Simulation summary

Crystal	Space group	System	Theory	Result
monoclinic Cu5Au5Sn2	P2	at 5 GPa	GGA-PBEsol	density of states within about 0.4 eV of the Fermi level 0.284 states/eV per atom
hexagonal LiZr3C2	P63/mmc	-	SOGGA	density of states within about 0.4 eV of the Fermi level 0.571 states/eV per atom
tetragonal CaSn2Cd3O6	P4mm	-	r²SCAN	density of states within about 0.4 eV of the Fermi level 0.123 states/eV per atom
trigonal ordered Hf1.5Zr3Ti1.5FeSe2	P31m	at 1.5 GPa	HSE12+SOC	density of states within about 0.4 eV of the Fermi level 0.413 states/eV per atom
orthorhombic Ta4IrPt3Al4	Amm2	at 10 GPa	GGA-PBEsol	density of states within about 0.4 eV of the Fermi level 0.556 states/eV per atom
NiPdZn10	Imm2	+1.5% uniaxial strain along [010]	LDA	density of states within about 0.4 eV of the Fermi level 0.283 states/eV per atom
InRuO3	Pnma	on the lattice of YRuO3	GGA-PBEsol	density of states within about 0.4 eV of the Fermi level 0.585 states/eV per atom; spin polarisation near the Fermi level -34.13 %; largest spin moment on one atom 0.778 μB
trigonal Cr2BiTe6	P-31m	spins alternating (0001) planes	PBEsol+SOC	density of states within about 0.4 eV of the Fermi level 0.432 states/eV per atom; largest spin moment on one atom 2.820 μB; largest orbital moment on one atom, in size 0.033 μB; energy relative to the ferromagnetic start -39.24 meV per Cr atom
rhombohedral Au9In3Bi2Sb	R3	at 2 GPa	GGA-PBEsol	density of states within about 0.4 eV of the Fermi level 0.344 states/eV per atom
tetragonal V2Ru4ZnSi	P4/nmm	+4.5% biaxial strain in the (100) plane, other dimensions held	GGA-PBEsol	density of states within about 0.4 eV of the Fermi level 0.440 states/eV per atom; energy relative to the unstrained cell 84.44 meV/atom; mean in-plane stress, positive in tension 21.09 GPa
trigonal In4Ga2N3As3	P3m1	+2.25% biaxial strain in the (0001) plane, other dimensions held	GGA-PBEsol	density of states within about 0.4 eV of the Fermi level 0.151 states/eV per atom; energy relative to the unstrained cell 10.18 meV/atom; mean in-plane stress, positive in tension 3.653 GPa
monoclinic BaSbTe2F	P21/c	on the lattice of BaSbSe2F	rVV10	density of states within about 0.4 eV of the Fermi level 0.280 states/eV per atom